Q: What does r²SCAN give for Ca2Tb3Si3 (space group P63/mcm) (no spin) (remark: 4f levels left out)?
A: The calculated band-gap energy is 0.00 eV.

Q: What does HSE give for monoclinic LuHfTaO6 (space group No. 9)?
A: The calculated band-gap energy is 5.56 eV.

Task: estimate the r²SCANh result for α-NaFeO2-type SrHfN2.
Answer: net magnetic moment μ 0.00 Bohr magnetons per atom

Q: What does r²SCAN+U give for monoclinic NbVCl4F2 (space group No. 12)?
A: The net magnetic moment μ is 0.00 Bohr magnetons per atom.

Q: What does GGA-PBE give for rhombohedral BaPbHf2O6 (space group No. 160)?
A: The formation energy from the elements is -2.91 eV per atom.

Q: What does r²SCAN give for orthorhombic Sr3VN3 (space group No. 63)?
A: The formation energy from the elements is -1.10 eV per atom.

Task: estimate the r²SCAN result for hexagonal Hf9Re4Be (space group No. 194).
Answer: net magnetic moment μ 0.00 Bohr magnetons per atom

Task: estimate the GGA-PBEsol result for M-yttrium niobate.
Answer: formation energy from the elements -3.25 eV per atom

Q: What does r²SCAN+U give for rhombohedral LiMn2AsO6 (space group No. 146)?
A: The mean atomic volume is 9.4 Å³/atom.

Task: estimate the r²SCAN result for monoclinic ZnCrF5 (space group No. 15).
Answer: maximum magnetic moment on an individual atom 2.38 μ_B, volume magnetization μ0M 0.00 T and energy change from FM to the most stable non-FM ordering -1 meV per magnetic atom

Task: estimate the GGA-PBE result for hexagonal strontium tungstate (space group No. 181).
Answer: net magnetic moment μ 0.00 Bohr magnetons per atom

Task: estimate the r²SCAN+rVV10 result for orthorhombic Cs2CaBr4 (space group No. 55).
Answer: crystallographic density Dx 3.73 g/cc, E_hull (compound itself excluded from the hull) 38 meV atom⁻¹ and cohesive energy of the solid 3.55 eV per atom

Q: What does r²SCAN+D4 give for trigonal Ti2AsTe2 (space group No. 164)?
A: The crystallographic density Dx is 6.01 g/cc, the E_hull (compound itself excluded from the hull) is -2 meV atom⁻¹ and the DOS at the Fermi level is 0.44 per eV per atom.

Q: What does r²SCAN+U give for natalyite (NaVSi2O6)?
A: The formation energy from the elements is -2.88 eV per atom.

Q: What does GGA-PBE give for orthorhombic ScCuSi (space group No. 62)?
A: The crystallographic density Dx is 4.80 g/cc, the E_hull (compound itself excluded from the hull) is 8 meV atom⁻¹, the cohesive energy of the solid is 4.73 eV per atom and the DOS at the Fermi level is 0.34 per eV per atom.
Experimentally, it has a density of 4.81 g/cm³ (TiNiSi type, X-ray density, X-ray diffraction).

Q: What does r²SCAN+U give for monoclinic Cr2F7 (space group No. 15)?
A: The mean atomic volume is 13.4 Å³/atom.

Task: estimate the r²SCAN result for tetragonal CsMn2N2 (space group No. 139).
Answer: net magnetic moment μ 0.00 Bohr magnetons per atom

Task: estimate the r²SCAN+U result for K3Mn2F7 (space group I4/mmm).
Answer: net magnetic moment μ 0.00 Bohr magnetons per atom

Task: estimate the r²SCAN result for hexagonal EuGaSi (space group No. 194).
Answer: shear modulus G 53 GPa and Young modulus 124 GPa

Task: estimate the HSE result for Tm2S3 (space group R-3c) (remark: 4f moments left out).
Answer: net magnetic moment μ 0.00 Bohr magnetons per atom

Task: estimate the HSE06+D3 result for defect chalcopyrite cadmium indium telluride.
Answer: calculated band-gap energy 1.73 eV
Experiment gives it a band gap of 1.15 eV (293 K, indirect, unpolarized, optical absorption).

Q: What does r²SCAN+rVV10 give for tetragonal CsAgWO4 (space group No. 82)?
A: The shear modulus G is 8.3 GPa and the Young modulus is 21.9 GPa.

Q: What does r²SCAN+U give for orthorhombic Ti2TcO6 (space group No. 44)?
A: The net magnetic moment μ is 0.00 Bohr magnetons per atom.

Q: What does r²SCAN give for orthorhombic LiGdO2 (space group No. 62)?
A: The formation energy from the elements is -3.07 eV per atom.

Task: estimate the r²SCAN+rVV10 result for monoclinic Cs2TaS3 (space group No. 12).
Answer: formation energy from the elements -1.45 eV per atom

Q: What does r²SCAN+rVV10 give for monoclinic lithium orthoantimonate (space group No. 13)?
A: The crystallographic density Dx is 4.61 g/cc, the E_hull (compound itself excluded from the hull) is -47 meV atom⁻¹ and the cohesive energy of the solid is 4.45 eV per atom.

Task: estimate the HSE result for EuSi(PO4)2 (space group C2/m).
Answer: net magnetic moment μ 0.58 Bohr magnetons per atom

Task: estimate the r²SCAN+U result for CaFe2O4-type LiFeTiO4 (space group No. 62).
Answer: mean atomic volume 10.1 Å³/atom

Task: estimate the r²SCAN+U result for rhombohedral chromic oxide (space group No. 167).
Answer: crystallographic density Dx 5.20 g/cc and E_hull (compound itself excluded from the hull) -171 meV atom⁻¹
Experimentally, it has a density of 5.2 g/cm³ (hexagonal, listed as specific gravity).

Task: estimate the r²SCAN result for monoclinic Ni2FeSe4 (space group No. 12).
Answer: maximum magnetic moment on an individual atom 3.31 μ_B, volume magnetization μ0M 0.16 T, spin polarization ratio at the Fermi energy (absolute value) 62 % and energy change from FM to the most stable non-FM ordering 25 meV per magnetic atom

Q: What does r²SCAN give for cubic perovskite rubidium magnesium fluoride (space group No. 221)?
A: The calculated band-gap energy is 8.31 eV.

Task: estimate the r²SCAN result for tetragonal NaCoN (space group No. 129).
Answer: net magnetic moment μ 0.00 Bohr magnetons per atom